First-principles data

compound; case; method; dipole moment (0.8 Å apart) [D]; dipole moment (0.9 Å apart) [D]; dipole moment (1 Å apart) [D]; dipole moment (1.1 Å apart) [D]; dipole moment (1.2 Å apart) [D]; dipole moment (1.3 Å apart) [D]
two-atom system of uncharged Kr and Au in free space; lowest state found, positive when the dipole vector (− to +) points toward Au; scalar-relativistic r2SCAN; -2.43; -1.97; -1.92; -1.89; -1.89; -1.97